First-principles data

ScW (001) surface (P4/nmm), 7.5 Å film by r2SCAN meta-GGA => surface formation energy 0.81 J m-2